Calculated properties

* Ca2La2O2S3 (C2/m): HISS calculated band gap 3.51 eV
* ScInGa2N4 (R-3m), biaxially strained by -1.2% in the (0001) plane: SCAN+rVV10 calculated band gap 1.80 eV